First-principles data

Task: estimate the TPSS result for B4PAs2Sb in Cm (remark: doubtful: it includes the strain energy of another functional's geometry).
Answer: formation energy 0.05 eV/atom

Q: What does TPSS give for Ca$_{2}$PF in Pmmn (remark: doubtful: it includes the strain energy of another functional's geometry)?
A: The formation energy is -2.24 eV/atom.